We ran r2SCAN on HSE06 geometries on an interstitial Mo atom in monoclinic HfO2 (+1 charge state, S = 1/2, symmetry close to C1) and found that its total net spin on hafnium atoms is 0.03 electrons, its total net spin on molybdenum atoms is 0.78 electrons and its total net spin on oxygen atoms is 0.19 electrons.